First-principles data

Formula & Method & Remark & Result \\
\hline
film of cubic LaB₆(111) on trigonal CaMg₂As₂(0001) & r²SCAN+rVV10 & - & shortest film–substrate distance 2.34 Å; interface dipole Δ 0.77 eV \\
ZnTe₀.₅Se₀.₅/MgSe heterojunction (substrate: InP(001)) & HSE06 + spin-orbit coupling & - & ΔEc (MgSe relative to ZnTe0.5Se0.5) 0.138 eV; ΔEv (ZnTe0.5Se0.5 relative to MgSe) 1.447 eV; calculated energy gap of ZnTe0.5Se0.5 1.938 eV; calculated energy gap of MgSe 3.524 eV \\
I4/mmm ZrH2(101) on Cm InGa3N4(010) [wurtzite (11-20)] & r²SCAN+rVV10 & this method failed a lab check: work of separation & interfacial work of separation 1.94 J m⁻² \\
monolayer ZrSe₂/Pb(110) interface & r²SCAN+rVV10 & - & energy per unit area to separate the interface into unrelaxed slabs 0.520 J m⁻²; monolayer–substrate separation 2.846 Å; work function Φ of the contact 3.781 eV; vacuum level shift on adding the 2D layer 1.281 eV \\